[MACE-MPA-0 (machine-learned potential)] Co7Mo3Nb2Ti in #160: shear modulus (Hill average) = 76.93 GPa, Young's modulus (Hill average) = 203.0 GPa, elastic constant C11 = 291.5 GPa, elastic constant C12 = 133.2 GPa, elastic constant C13 = 128.1 GPa, elastic constant C33 = 328.2 GPa